First-principles data

We ran PBEsol on NaRb2TlF6 [R-3] (-1.5% (0001) biaxial strain) and found that its volume per atom is 17 Å³/atom.